Computed values

* BN (F-43m), slip by 1/2[1-10] on (110): LDA on r2SCAN geometries (remark: not checked against measurements; the true top may lie between two points) unstable SFE with both in-plane and out-of-plane relaxation 6761 mJ/m²